First-principles data

rev-vdW-DF2 gives solid In(C4H10NO)(Me)2 (C4H10NO has SMILES CNCCC[O-]) (molecular crystal, space group P21, 2 formula units per primitive cell, hypothetical packing copied from the Ga analogue) (remark: this method missed its lab check on differences between like compounds; the real compound may be bridged, and far less volatile) a change in zero-point energy on sublimation of -5.0 kJ/mol.
rev-vdW-DF2 predicts that the reaction Mo((CH3)3CN)2* → Mo(CH3C(CH2)(CH3)N)((CH3)3CN)* + H* on Si-terminated Mo3Si(110) has a C-H distance in the transition state (breaking bond) of 1.67 Å, a magnitude of the transition state's imaginary frequency (rigid slab) of 478 cm-1, a net Bader charge on the adsorbate in the transition state of -1.19 e and a zero-point correction to the forward barrier of -0.15 eV.
PBEsol ΔSCF on r2SCAN geometries predicts that the mean line of the regular N atoms inside the electrode in a stack of TiN(001)/a-Ta2O5/TiN(001) MIM structure with 5.2 added oxygen atoms per nm² (remark: one small model of the interface) has a core-level N 1s binding energy (from the Fermi level, calibrated to one measured line) of 397.47 eV.
HSE06 gives a vacancy of In in bixbyite In2O3 (Ia-3) (charge -2, spin 1/2, on the In site with 6 O at a mean 2.19 Å, about C1 symmetry, nucleus: In with 6 O at 2.07 to 2.28 Å, 2.28 Å from the atom with the most spin) (remark: this charge is never the stable one; the isotropic part lacks core polarization) an isotropic ¹¹⁵In hyperfine coupling a of -117 MHz and an axial ¹¹⁵In hyperfine coupling b (A∥ = a + 2b) of -1.33 MHz.
PBE0-D3(BJ)/SMD//B3LYP-D4 predicts that the aqueous cleavage of the Si-N bond of Si(NH2)2F-NHSiH3 (a cluster model of silicon nitride) by water (helped by H2PO4⁻) (3 further explicit waters, etchant at 1 mol/L, associative path) (remark: this method missed its lab check) has a Gibbs energy of the eighth transition state relative to the separated reactants (Si-N breaks, 25 °C) of -22.5 kJ/mol and a Gibbs energy of the product complex relative to the separated reactants (25 °C) of -70.8 kJ/mol.
harmonic transition-state theory on r2SCAN+rVV10//rev-vdW-DF2 predicts that the reaction HI* → H* + I* on Ni/Si-terminated NiSi(010) (axes b < a < c) (remark: the same calculation in rev-vdW-DF2 missed its lab check on barriers; no saddle was found on the path) has a log10 of the forward rate constant in s⁻¹ (200 °C) of 12.8, a log10 of the forward rate constant in s⁻¹ (300 °C) of 13.0, a log10 of the forward rate constant in s⁻¹ (400 °C) of 13.1, a log10 of the backward rate constant in s⁻¹ (300 °C, per site at unit coverages) of -2.5 and a log10 of the reaction probability per collision from the gas (300 °C) of 0.0.
HSE06+rVV10 on r2SCAN+rVV10 geometries predicts that one K atom on a free-standing octahedral (1T) SnS2 monolayer missing one S atom from the upper face and a nearest S atom from the lower face (remark: not checked against measurements; the highest hop lies on one face, not in the crossing) has a barrier to pass through the sheet from where it lands of 1.56 eV.
PBEsol gives Ca-doped antipolar orthorhombic Pbca HfO2 with 3.12% Ca on the cation sites and 1.56% charge-compensating O vacancies on the O sites (clamped to the polar phase's (111) plane at +1% biaxial strain, in its own lowest orientation, one quasi-random Hf31CaO63 cell) (remark: not checked against measurements) an energy relative to the polar Pca21 film of -9.7 meV per formula unit.
ωB97M-V//ωB97X-D3(BJ) predicts that gaseous As(NMe2)⁺ (cation of: (dimethylamido)arsenic) has a ground-state spin multiplicity of 2.
r2SCAN+rVV10 gives (benzene)(1,3-cyclohexadiene)ruthenium adsorbed on a full inhibitor layer of bis(dimethylamino)dimethylsilane (bound by SiMe2(NMe2)2 → SiC4H12N* + C2H6N*; 1.1 per nm²), less one molecule per cell, on clean TiN (100) facet (1.78 nm² cell) (remark: not checked against measurements) a molecular adsorption energy (negative if bound) of -0.97 eV.
vdW-DF2 predicts that SiPh(OMe)3 adsorbed on bare RuO2(110) (coverage 0.85 per nm², reacted: split into SiC8H11O2 (on O and Ru) and CH3O (on Ru), 1 Si-O bond opened) (remark: the same calculation in r2SCAN+rVV10 missed its lab check; other products may be lower) has a reactive adsorption energy from the gas (negative if exothermic) of -2.83 eV.
r²SCAN gives an O atom (of a hydroxyl; neighbours In at 2.19 Å (which has 5 O), In at 2.25 Å (6 O), In at 2.42 Å (6 O); H at 0.979 Å; 0.98 Å from the defect) at an O vacancy holding two H (charge +2; as one H on metal and a hydroxyl; the missing O was bonded to 4 In; nearest metals In at 2.1 Å, In at 2.2 Å, In at 2.7 Å, In at 3.1 Å and In at 3.5 Å) in In-Zn-O in the amorphous phase (In:Zn at. ratio 2:1) (remark: such values missed their lab check; a learned potential made the glass) a quadrupole coupling C_Q of ¹⁷O of -6.26 MHz and a field-gradient asymmetry η of 0.64.